Simulation summary

Crystal  Space group  System  Method  (2+/+) thermodynamic transition level above the valence band edge [eV]  (2+/+) thermodynamic transition level below the conduction band edge [eV]  (+/0) thermodynamic transition level above the valence band edge [eV]  (+/0) thermodynamic transition level below the conduction band edge [eV]  (0/-) thermodynamic transition level above the valence band edge [eV]  (0/-) thermodynamic transition level below the conduction band edge [eV]
orthorhombic Y₃ScO₆  No. 36  vacant Y site, on the 8b lattice site at 0.2, 0.39, 0.05  r2SCAN with HSE06 band edges  0.67  4.73  1.01  4.38  1.17  4.23